{"formula": "Ca2Al2Sn2O9", "sg": "#60", "case": "silicon at the aluminum position, in the growth environment that most promotes this defect", "xc": "r2SCAN with HSE06 band edges", "remark": "further charges may be stable", "formation energy with the Fermi level at midgap [eV]": -0.89}